First-principles data

r2SCAN gives In4NP3 (R3m) (+2% biaxial strain in the (0001) plane) a strain energy of 8.240 meV/atom and an average in-plane normal stress (+ tensile, − compressive) of 2.793 GPa.

OFR2 predicts that sinoite (Si₂N₂O) (+1.6% biaxial strain in the (100) plane) has a strain energy of 4.899 meV/atom and an average in-plane normal stress (+ tensile, − compressive) of 4.402 GPa.

PBEsol predicts that Sc2InGaN4 (P2/m) (+0.8% biaxial strain in the (001) plane) has a strain energy of 1.812 meV/atom and an average in-plane normal stress (+ tensile, − compressive) of 3.578 GPa.

MACE-MPA-0 (machine-learned potential) gives CuRb₃I₂ (#71) (+1.5% biaxial strain in the (001) plane, other dimensions held) a strain energy of 1.292 meV/atom and an average in-plane normal stress (+ tensile, − compressive) of 0.270 GPa.

HSE06 gives In₄AsPBi₂ (#82) (+1.5% biaxial strain in the (001) plane, other dimensions held) a strain energy of 3.686 meV/atom and an average in-plane normal stress (+ tensile, − compressive) of 1.166 GPa.

MACE-MPA-0 (machine-learned potential) predicts that Ge6SiC (R3m) (+1% uniaxial strain along [0001], other dimensions held) has a strain energy of 0.791 meV/atom and a tension-positive uniaxial stress of 1.242 GPa.

bond-order (force field) predicts that wurtzite ZnTe (P63mc) (+2% biaxial strain in the (11-20) plane) has a strain energy of 6.026 meV/atom and an average in-plane normal stress (+ tensile, − compressive) of 1.721 GPa.

r²SCAN+D3(BJ)-ATM predicts that SnZnKRb (#11) (+1.2% biaxial strain in the (001) plane) has a strain energy of 0.482 meV/atom and an average in-plane normal stress (+ tensile, − compressive) of 0.170 GPa.

optB88-vdW predicts that ZnCa₃O₄ (#65) (-2.4% uniaxial strain along [001], other dimensions held) has a strain energy of 5.399 meV/atom and a tension-positive uniaxial stress of -5.767 GPa.

PBEsol gives Zn₇S₃Te₄ (#44) (+4.5% shear strain between [001] and [100]) a strain energy of 5.532 meV/atom and a τ_shear of 1.648 GPa.

GAM predicts that chalcopyrite SnZnSb₂ (+1.5% biaxial strain in the (110) plane, other dimensions held) has a strain energy of 3.427 meV/atom and an average in-plane normal stress (+ tensile, − compressive) of 1.125 GPa.

AM05 predicts that Be₂LiNaSb₂ (#164) (+2.4% uniaxial strain along [11-20]) has a strain energy of 3.193 meV/atom and a tension-positive uniaxial stress of 2.248 GPa.